- pristine NiAl (110) facet, C atom (bonded to 3 H and C; 4.0 Å above the adsorbate-free surface's top heavy atom) of intact adsorbed iPrOH, 1.08 nm⁻² coverage: r²SCAN ΔSCF on r²SCAN+rVV10 geometries (remark: not checked against measurements) initial-state part of the C 1s shift (relative to C bonded to 3 H and C in gaseous iPrOH, a mean over 2 such atoms, after adding the adsorbate-free surface's work function) 1.67 eV